Ag4RhF7 (F-43m) by DFT (r2SCAN) → elastic modulus c11 71.5 GPa, elastic modulus c12 63.5 GPa, elastic modulus c44 3.6 GPa
Y2LaCaSe4 (P2/m, #10) by r2SCAN+rVV10 → elastic modulus c46 27.1 GPa